[r2SCAN with HSE06 band edges] rhombohedral AlF3, point defect O_i, in the growth that favours it most, with chemical potentials relative to the elements of -1.1 eV for O (remark: a lower state may be missing; an unsure finite-size correction; not checked against measurements): formation energy in the +2 charge state with the Fermi level at the valence band maximum = 2.31 eV
[r2SCAN+rVV10 with HSE06 band edges] hexagonal CdS, point defect Ge_S, in the growth that favours it most, with chemical potentials relative to the elements of 0 eV for Ge and -1.57 eV for S (remark: not checked against measurements): formation energy in the +3 charge state with the Fermi level at the valence band maximum = 0.17 eV, formation energy in the +2 charge state with the Fermi level at the valence band maximum = 0.57 eV, formation energy in the +1 charge state with the Fermi level at the valence band maximum = 1.49 eV, formation energy in the 0 charge state with the Fermi level at the valence band maximum = 2.54 eV, formation energy in the -1 charge state with the Fermi level at the valence band maximum = 4.17 eV, formation energy in the -2 charge state with the Fermi level at the valence band maximum = 6.49 eV
[r2SCAN+rVV10 with HSE06 band edges] AlSb (F-43m), interstitial Ni, in the growth that favours it most, with chemical potentials relative to the elements of -0.86 eV for Ni (remark: a lower state may be missing; not checked against measurements): formation energy in the +1 charge state with the Fermi level at the valence band maximum = 1.78 eV, formation energy in the 0 charge state with the Fermi level at the valence band maximum = 2.07 eV, formation energy in the -1 charge state with the Fermi level at the valence band maximum = 3.82 eV, formation energy in the -2 charge state with the Fermi level at the valence band maximum = 5.19 eV, formation energy for E_F in the middle of the band gap = 2.07 eV
[HSE06] In3AlAs4 (P-43m), point defect Si_As, an ordered alloy, with the pure elements as reservoirs (remark: not converged with the cell's size; not checked against measurements): formation energy in the 0 charge state with the Fermi level at the valence band maximum = 2.28 eV
[HSE06] cadmoselite (CdSe), point defect Si_i, with the pure elements as reservoirs (remark: a lower state may be missing; the guest may have taken a host atom's site; not checked against measurements): formation energy in the +4 charge state with the Fermi level at the valence band maximum = -0.28 eV
[r2SCAN with HSE06 band edges] diamond (C), point defect Fe_i, in the growth that favours it most, with chemical potentials relative to the elements of 0 eV for Fe (remark: a lower state may be missing; an unsure finite-size correction; not checked against measurements): formation energy in the +2 charge state with the Fermi level at the valence band maximum = 13.10 eV
[r2SCAN with HSE06 band edges] ZnInGaO4 (R3m), point defect H_i, in the growth that favours it most, with chemical potentials relative to the elements of -0.71 eV for H (remark: a lower state may be missing; not checked against measurements): formation energy in the +1 charge state with the Fermi level at the valence band maximum = -1.62 eV, formation energy for E_F in the middle of the band gap = -0.11 eV
[r2SCAN with HSE06 band edges] GaAs, point defect Se_As, in the growth that favours it most, with chemical potentials relative to the elements of -1.38 eV for Se and -0.9 eV for As (remark: not checked against measurements): formation energy in the +1 charge state with the Fermi level at the valence band maximum = -0.30 eV, formation energy for E_F in the middle of the band gap = 0.37 eV